crystal, method, interface separation work (W_sep) [J m⁻²], distance between the closest film and substrate atoms [angstrom], interface dipole energy [eV]
cubic CdSe(110)/tetragonal InGaAs2(100) [zincblende (110)] interface, r2SCAN+rVV10, 1.20, 2.48, 0.00